Simulation summary

monoclinic SnNa2GeI3Br3 (P21/m) by DD-r²SCANH with spin-orbit coupling → computed bandgap 3.79 eV
monoclinic Be5CdSe6 (P21), (201) face by r²SCAN → surface energy σ 0.40 J m⁻²
Cu3HgZn2GaSiTe8 (P2) by HSE → volume per atom 28.4 Å3/atom
CaNi2CuZn2 (Cmmm) by r²SCAN → net magnetic moment μ 0.00 Bohr magnetons per atom
rhombohedral Ba2K5Te3 (R3m) by r²SCAN+rVV10 → energy width ΔE of the transparent range above the lowest plasmon resonance 1.37 eV, width of the energy window where the principal components of Re ε differ in sign 0.23 eV, metric chroma (C*) 19, CIE L* 29, a* 2, CIELAB yellow-blue coordinate b* -19
triclinic PH7ClF3 (P1) by r²SCAN+rVV10 → shear modulus 6 GPa, E 15 GPa
monoclinic PbGeTeSe (Cm) by HSE → computed bandgap 0.76 eV
FeCo4Ga (C2/m) by r²SCAN → percentage of the positive CTE contribution offset by negative-Grüneisen modes at room temperature (r2SCAN) 0.00 %, mean linear thermal expansion coefficient at room temperature within the full quasi-harmonic approximation (r2SCAN) 10.2 10⁻⁶/K, thermally induced film stress on silicon per unit temperature difference (from the r2SCAN expansion coefficient) 2.23 MPa/K